r2SCAN+rVV10 run on tetragonal Cs2CuHCl6 [I4/mmm] finished: net magnetic moment μ = 0.0 Bohr magnetons per atom